{"compound": "InGaZnO4 in a low-density amorphous state at 5.53 g/cm³", "system": "O atom (bonded to 2 In and 1 Ga; 3.13 Å from the defect) at an O vacancy holding two H (charge +2; as one H on metal and a hydroxyl; the missing O was bonded to 2 In and 2 Zn; nearest metals In at 1.9 Å, In at 2.1 Å, Zn at 2.4 Å, Zn at 3.1 Å and Ga at 3.6 Å)", "method": "HSE06 on r²SCAN geometries", "remark": "such values missed their lab check; a learned potential made the glass", "¹⁷O quadrupole coupling C_Q (eQV_zz/h) [MHz]": 5.53}